Q: What does r2SCAN give for a Be-on-Si substitution adjacent to O at an interstitial site in 4H-SiC (4H polytype, charge -1, Cs symmetry, local vibrational mode: the 2nd highest of 4, mostly of atoms other than the defect's O and Be)?
A: The share of the mode's kinetic energy (on a C 1.36 Å from the defect's O) is 0.78, the share of the mode's kinetic energy (on a nearby Si, the higher in share of 2 such) is 0.10 and the share of the mode's kinetic energy (on a nearby Si, the lower in share of 2 such) is 0.10.

Task: estimate the r2SCAN result for a Ti-on-Hf substitution adjacent to H at an interstitial site in HfZrO$_4$ (No. 7) (polar orthorhombic phase, Hf and Zr in alternate (001) planes, charge -3, C1 symmetry, local vibrational mode: the highest of 3).
Answer: share of the mode's kinetic energy (on the defect's H) 0.98

Q: What does r2SCAN give for a C-on-O substitution adjacent to a Ga-on-In substitution in bixbyite In$_2$O$_3$ (charge +4, C1 symmetry, local vibrational mode: the 2nd highest of 3 found about its light atoms) (remark: the defect has a further local mode, which wasn't calculated)?
A: The share of the mode's kinetic energy (on the defect's C) is 0.58, the share of the mode's kinetic energy (on an O 1.27 Å from the defect's C, the higher in share of 2 such) is 0.27, the share of the mode's kinetic energy (on an O 1.27 Å from the defect's C, the lower in share of 2 such) is 0.15 and the angle of the motion from a ⟨100⟩ direction (for the defect's C) is 15 degrees.

Q: What does r2SCAN give for an Ag-on-Zn substitution adjacent to H at an interstitial site in cubic ZnS (charge 0, C3v symmetry, local vibrational mode: the highest of 4, mainly a stretch of S-H)?
A: The share of the mode's kinetic energy (on the defect's H) is 0.97, the share of the mode's kinetic energy (on an S 1.37 Å from the defect's H) is 0.03 and the angle of the motion from a ⟨111⟩ direction (for the defect's H) is 0 degrees.

Q: What does r2SCAN give for a C-on-O substitution adjacent to an Y-on-Zr substitution in baddeleyite (ZrO$_2$) (charge 0, at a 3-fold site of O, C1 symmetry, local vibrational mode: the only one, mainly a stretch of O-C)?
A: The share of the mode's kinetic energy (on the defect's C) is 0.66 and the share of the mode's kinetic energy (on an O 1.45 Å from the defect's C) is 0.30.

Q: What does r2SCAN give for the Al vacancy adjacent to H at an interstitial site in AlAs (charge -2, C3v symmetry, local vibrational mode: the highest of 2, mainly a stretch of As-H)?
A: The share of the mode's kinetic energy (on the defect's H) is 0.99 and the angle of the motion from a ⟨111⟩ direction (for the defect's H) is 0 degrees.

Q: What does r2SCAN give for substitutional N adjacent to substitutional Si in Ge (at the measured lattice, charge -1, Cs symmetry, local vibrational mode: the 2nd highest of 5)?
A: The share of the mode's kinetic energy (on the defect's N) is 0.87, the share of the mode's kinetic energy (on the defect's Si) is 0.07, the share of the mode's kinetic energy (on a Ge 1.98 Å from the defect's N, the higher in share of 2 such) is 0.03, the share of the mode's kinetic energy (on a Ge 1.98 Å from the defect's N, the lower in share of 2 such) is 0.03 and the angle of the motion from a ⟨110⟩ direction (for the defect's N) is 0 degrees.

Q: What does r2SCAN give for a Na-on-Ga substitution in GaN (charge -1, Cs but nearly C3v symmetry, local vibrational mode: the 4th highest of 8, mostly of atoms other than the defect's Na) (remark: may lie within the host's longitudinal optical band)?
A: The share of the mode's kinetic energy (on an N 2.19 Å from the defect's Na, the higher in share of 2 such) is 0.38, the share of the mode's kinetic energy (on an N 2.19 Å from the defect's Na, the lower in share of 2 such) is 0.24 and the share of the mode's kinetic energy (on an N 2.20 Å from the defect's Na) is 0.08.

Q: What does r2SCAN give for a Si-on-Y substitution adjacent to the O vacancy in C-type Y$_2$O$_3$ (charge +3, C1 symmetry, local vibrational mode: the 3rd highest of 4, mainly a stretch of O-Si)?
A: The share of the mode's kinetic energy (on an O 1.69 Å from the defect's Si) is 0.63, the share of the mode's kinetic energy (on the defect's Si) is 0.30 and the angle of the motion from a ⟨111⟩ direction (for the defect's Si) is 7 degrees.

Task: estimate the r2SCAN result for Be on In's site next to P on In's site in zinc-blende InP (F-43m) (charge -1, Cs symmetry, local vibrational mode: the 12th highest of 13 found about its light atoms, in a phonon gap) (remark: further local modes may be missing; the cell may be too small).
Answer: share of the mode's kinetic energy (on a P 2.32 Å from the defect's P, the lower in share of 2 such) 0.07 and share of the mode's kinetic energy (on a P 2.24 Å from the defect's Be) 0.04

Task: estimate the r2SCAN result for an Al-on-Ge substitution adjacent to a P-on-Ge substitution in quartz-type GeO$_2$ (charge 0, C1 symmetry, local vibrational mode: the 9th highest of 12, in a phonon gap).
Answer: share of the mode's kinetic energy (on an O 1.50 Å from the defect's P) 0.20, share of the mode's kinetic energy (on an O 1.55 Å from the defect's P, the higher in share of 2 such) 0.18, share of the mode's kinetic energy (on an O 1.56 Å from the defect's P) 0.14, share of the mode's kinetic energy (on an O 1.55 Å from the defect's P, the lower in share of 2 such) 0.10, share of the mode's kinetic energy (on an O 1.73 Å from the defect's Al) 0.07 and share of the mode's kinetic energy (on the defect's P) 0.07

Task: estimate the r2SCAN result for a N-on-P substitution adjacent to the P vacancy in GaP (charge +1, C1 symmetry, local vibrational mode: the 3rd highest of 3).
Answer: share of the mode's kinetic energy (on the defect's N) 0.87 and angle of the motion from a ⟨111⟩ direction (for the defect's N) 2 degrees

Task: estimate the r2SCAN result for a C-on-S substitution adjacent to the W vacancy in 2H-WS$_2$ (2H polytype, at the measured lattice, charge 0, C1 symmetry, local vibrational mode: the 6th highest of 6, mostly of atoms other than the defect's C, in a phonon gap).
Answer: share of the mode's kinetic energy (on an S 1.79 Å from the defect's C) 0.36, share of the mode's kinetic energy (on an S 1.81 Å from the defect's C) 0.27, share of the mode's kinetic energy (on a nearby W) 0.09, share of the mode's kinetic energy (on the defect's C) 0.09, share of the mode's kinetic energy (on an S 1.80 Å from the defect's C) 0.04 and share of the mode's kinetic energy (on a W 2.21 Å from the defect's C) 0.04

Task: estimate the r2SCAN result for Al on La's site next to Zr on La's site in hexagonal La2O3 (P-3m1) (charge +1, C1 but nearly Cs symmetry, local vibrational mode: the 4th highest of 4 found about its light atoms, mainly a stretch of O-Al).
Answer: share of the mode's kinetic energy (on an O 1.81 Å from the defect's Al, the higher in share of 2 such) 0.36, share of the mode's kinetic energy (on an O 1.81 Å from the defect's Al, the lower in share of 2 such) 0.18, share of the mode's kinetic energy (on the defect's Al) 0.15, share of the mode's kinetic energy (on an O 1.77 Å from the defect's Al) 0.07 and share of the mode's kinetic energy (on an O 1.80 Å from the defect's Al) 0.02

Task: estimate the r2SCAN result for an Al-on-Si substitution adjacent to a C-on-N substitution in sinoite (Si$_2$N$_2$O) (charge 0, C1 symmetry, local vibrational mode: the only one, in a phonon gap).
Answer: share of the mode's kinetic energy (on the defect's C) 0.66, share of the mode's kinetic energy (on an Al 1.96 Å from the defect's C) 0.08, share of the mode's kinetic energy (on a Si 1.82 Å from the defect's C) 0.07 and share of the mode's kinetic energy (on a Si 1.81 Å from the defect's C) 0.04

Q: What does r2SCAN give for Ge on Ga's site next to N on O's site in β-Ga2O3 (C2/m) (charge 0, at a 4-fold site of Ga and a 4-fold site of O, Cs symmetry, local vibrational mode: the only one, mainly a stretch of Ge-N)?
A: The share of the mode's kinetic energy (on the defect's N) is 0.80, the share of the mode's kinetic energy (on a nearby O) is 0.06 and the share of the mode's kinetic energy (on a Ge 1.79 Å from the defect's N) is 0.05.